DFT results

We ran the study of a defect (r2SCAN, against HSE06's band edges) on a Cl interstitial defect (Cl(i)) in alpha-TiY2O5 and found that its defect formation energy E_f (E_F at midgap, most favorable chemical potentials) is 1.51 eV and its formation energy of the interstitial with the Fermi level at midgap, referenced to the pure element is 0.31 eV. We ran r2SCAN+rVV10 on Bi8La4Li3 in No. 115 and found that its shear elastic modulus is 28 GPa and its elastic modulus is 69 GPa.